First-principles data

Calculations on RhLiCs2Br6 (space group P-3m1, trigonal) with HSE yield a density of 4.294 g/cm³, a mean distance to the nearest neighbour of 2.776 Å, a lattice constant a of 7.655 Å, a lattice constant c of 6.516 Å and a mean distance from Cs to its 9 nearest neighbours of 3.818 Å.
Calculations on Zn7S6Se (space group R3m, rhombohedral) with HSEsol+SOC yield a calculated band gap of 2.48 eV.
Calculations on PtTi2Si2 (space group Immm, orthorhombic) with TM yield a volume of 14.8 Å³/atom.
Calculations on Mn4Ce4SiGe3 (space group I4mm, tetragonal) with HSEsol yield a volume of 18.3 Å³/atom.
Calculations on SnHfS4 (space group C2/m, monoclinic) with rVV10 yield a shear modulus (Hill average) of 20.04 GPa, a Young's modulus (Hill average) of 50.84 GPa and a Poisson's ratio (Hill average) of 0.268.
Calculations on NiNb3 (space group Pm-3n, cubic) with PET-OMat-S (machine-learned potential) yield a formation energy of -0.07 eV/atom.
Calculations on TiMnTe4 (space group P-3m1) (at 1.5 GPa) with r²SCAN+rVV10 (remark: without LO-TO splitting) yield a highest zone-center phonon frequency of 281 cm-1.
With r²SCAN, we obtain for β-SrCN2 (space group R-3m, rhombohedral) a shear modulus (Hill average) of 13.10 GPa, a Young's modulus (Hill average) of 36.73 GPa, an elastic constant C11 of 85.92 GPa, an elastic constant C12 of 36.22 GPa and an elastic constant C13 of 48.45 GPa.
Calculations on YLaIn4 (space group F-43m, cubic) with PET-OMAD-S (machine-learned potential) yield a bulk modulus of 61 GPa.
Calculations on Tl4SbPBi2 (space group I-4, tetragonal) with MACE-MPA-0 (machine-learned potential) yield a bulk modulus of 32 GPa.
With rSCAN, we obtain for RhNbSi (space group F-43m, cubic) a formation energy of -0.71 eV/atom.
With rVV10, we obtain for NiCoS2 (space group P-4m2) (+1.5% uniaxial strain along [100], other dimensions held) a density of states within about 0.4 eV of the Fermi level of 1.013 states/eV per atom, a highest zone-centre vibration of the computed cell of 316.7 cm⁻¹, a largest spin moment on one atom of 1.308 μB, an energy relative to the unstrained cell of 1.557 meV/atom and a uniaxial stress, positive in tension of 1.707 GPa.
Calculations on ordered Mg0.75Zn0.25O (space group P3m1, trigonal) (+0.75% biaxial strain parallel to (0001)) with HSE06+BSE yield a binding energy of the lowest direct exciton of 0.656 eV, an energy of the lowest bright exciton of 3.186 eV and a refractive index at 589 nm with excitons of 1.872.
Calculations on CuAgZr (space group P-6m2, hexagonal) with r²SCAN yield a formation energy of -0.06 eV/atom.
Calculations on CuRhYSi2 (space group I-4m2, tetragonal) with DFT-LDA yield a calculated band gap of 0.00 eV.
With r²SCAN+D3(BJ)-ATM, we obtain for BiNbO4 (space group C2/c) (remark: doubtful: it includes the strain energy of another functional's geometry) a formation energy of -2.31 eV/atom.